Compound  Space group  Case  Method  Remark  Result
LiNbO₃  R3c, #161  cleavage along the (10-10) plane, LiNbO3-type structure, a corrugated cut whose sides interlock by 0.24 Å, with O outermost on one side and Li and O on the other  r²SCAN  not checked against measurements; a lower magnetic state may have been missed; may depend on the slab's thickness  unrelaxed work of separation (both surfaces combined) 5.55 J/m^2; rigid separation energy per cut bond 1.37 eV
PdSi  Pnma, #62  cleavage along the (100) plane, isostructural with MnP, b axis shortest and c longest, split between layers 0.83 Å apart to give two silicon-terminated surfaces  r²SCAN  not checked against measurements  unrelaxed work of separation (both surfaces combined) 3.58 J/m^2; ideal cleavage strength (rigid separation) 25.4 GPa; separation δ at maximum traction 0.6 Å; rigid separation energy per cut bond 0.59 eV
CuZn  Pm-3m, #221  cleavage along the (111) plane, cleavage between adjacent Zn and Cu planes spaced 0.84 Å apart  PBEsol on rescaled r2SCAN geometries  not checked against measurements  unrelaxed work of separation (both surfaces combined) 3.71 J/m^2; σ_max of the rigid traction–separation curve (estimated at the r²SCAN peak position) 19.9 GPa
AlSb  F-43m, #216  cleavage along the (111) plane, cleavage between adjacent Al and Sb planes spaced 2.67 Å apart  r2SCAN+rVV10 on r2SCAN geometries  not checked against measurements; may depend on the slab's thickness  unrelaxed work of separation (both surfaces combined) 2.42 J/m^2